With DFT-PBEsol, we obtain for hexagonal WRh3 intermetallic (P63/mmc, No. 194) an electronic DOS in a window of about ±0.4 eV centered on the Fermi energy of 0.697 states/eV per atom.
Calculations on monoclinic Lu3ScC3 (lutetium scandium carbide) (Cc, No. 9) with DFT-PBEsol yield a mean atomic volume of 14.7 Å^3/atom.
With DFT (LDA), we obtain for a sheet of monoclinic Sb6STe8 (Cm, No. 8) (2-layer stack) (remark: doubtful) an ionisation energy of 5.30 eV.
With vdW-DF-C09, we obtain for a hexagonal LiIO3(10-10) slab (4.7 Å slab) a CBM depth below vacuum of 1.87 eV.
Calculations on Si incorporated on the As sublattice (site 3 of 5) in monoclinic Al2B4PAs5 (Cm, No. 8) (substitution level 1/15) with DFT-r2SCAN yield a lattice constant a of 12.99 Å, a lattice parameter b of 3.517 Å, a unit-cell parameter c of 8.757 Å, an average bond length at the dopant site (4 nearest neighbors) of 2.067 Å and a per-atom volume change ΔV/V_0 of -0.632 %.
Calculations on the (010) face of orthorhombic Mg2La3Au3Sn intermetallic (Amm2, No. 38) (13.1 Å slab) with HISS yield an electron work function of 3.04 eV.
With HSEsol, we obtain for the (11-20) face of hexagonal YZrB4 (yttrium zirconium boride) (P6/mmm, No. 191) (8.0 Å slab) an electronic DOS in a window of about ±0.2 eV centered on the Fermi energy of 0.317 states/eV per atom.
With DFT-PBEsol, we obtain for the (10-10) surface of BaCa6 (R-3) (14.2 Å film) an electronic DOS in a window of about ±0.2 eV centered on the Fermi energy of 1.437 states/eV per atom.
Calculations on a neutral vacant Cu site (site 1 of 2) in hexagonal AuCu6In intermetallic (P-6m2, No. 187) (pure-element reservoirs, 24-atom supercell) with AM05 (remark: doubtful: it includes the strain energy of another functional's geometry) yield a defect formation energy of 1.06 eV.
Calculations on Ga2Al5P5As2 (Cm) with DFT-HSE06 yield a calculated largest E_g near the Fermi energy of 2.039 eV and a calculated energy separation between the highest filled and lowest empty states of 2.039 eV.
With DFT-HSE06, we obtain for the (010) surface of ScGaAl (Pnma) (8.1 Å film) a calculated band gap of 0.00 eV.
Calculations on Br substituting for S in YPd3S4 (Pm-3n) (1 in 16) with DFT-PBEsol yield an electronic DOS in a window of about ±0.4 eV centered on the Fermi energy of 0.303 states/eV per atom.
Calculations on a monoclinic Y6SbTe3S2(010) slab (C2/m, No. 12) (12.3 Å slab) with DFT-r2SCAN yield an electron work function of 2.79 eV.
Calculations on hexagonal TiSiC2 (P63mc, No. 186) with DFT-HSE06 yield a calculated largest E_g near the Fermi energy of 1.999 eV and a calculated energy separation between the highest filled and lowest empty states of 1.999 eV.
Measurements on SnTe (Fm-3m) find an electron affinity of 4.2 eV (8e+20 carriers per cm³, from Al-Al2O3-SnTe junction, tunnelling). With DFT-r2SCAN, we obtain for a rock salt SnTe(11-20) slab (17.8 Å slab) a CBM depth below vacuum of 4.02 eV.
With MVS, we obtain for CsAlSe2 (C2/c) (remark: doubtful) an electron band mass of 0.32 m_e.
With PBEsol+DMFT, we obtain for cubic TaFe intermetallic (Pm-3m, No. 221) a largest long-lived d-shell local moment in the paramagnetic state of 0.887 μ_B and a largest instantaneous d-electron local moment of 1.867 μ_B.
With MS-PBEl, we obtain for Sn incorporated on the Ge sublattice in orthorhombic Pt2PdGe (platinum palladium germanide) (Fmmm, No. 69) (substitution level 1/8) (remark: doubtful: it includes the strain energy of another functional's geometry) a substitution energy of 0.10 eV.
With DFT-r2SCAN, we obtain for Sn substituting for In (site 1 of 3) in PdIn6 (P4/mmm) (1 in 24) a lattice constant a of 4.504 Å, a unit-cell parameter c of 8.469 Å, an average bond length at the dopant site (12 nearest neighbors) of 3.352 Å and a per-atom volume change ΔV/V_0 of 0.050 %.
With DFT-HSE06, we obtain for a neutral vacant vanadium site (next to 2 Rh and 6 V) in tetragonal V8Rh intermetallic (I4/mmm, No. 139) (supercell of 27 atoms) an electronic DOS in a window of about ±0.4 eV centered on the Fermi energy of 0.883 states/eV per atom.
Calculations on I substituting for S (site 1 of 4) in 8H-ZnS (P63mc) (1 in 32) with DFT-r2SCAN (remark: doubtful: the moment doesn't fit the electron count, so bands are partly filled on this k-mesh) yield a net spin magnetic moment per cell of 0.778 μ_B and a highest spin moment of any atom of 0.050 μ_B.
With HISS, we obtain for rhombohedral Sn4Bi2P (tin bismuth phosphide) (R-3m, No. 166) an electronic DOS in a window of about ±0.4 eV centered on the Fermi energy of 0.331 states/eV per atom.
With v2-sregTM, we obtain for Bi incorporated on the Ge sublattice (4-fold site) in orthorhombic Ba2Cu4SnGe3 (barium copper tin germanide) (C222, No. 21) (substitution level 1/9) an electronic DOS in a window of about ±0.4 eV centered on the Fermi energy of 0.512 states/eV per atom.
Calculations on the (010) face of orthorhombic Au2Al intermetallic (Cmc21, No. 36) (4.4 Å slab) with DFT-r2SCAN yield an electronic DOS in a window of about ±0.2 eV centered on the Fermi energy of 0.298 states/eV per atom.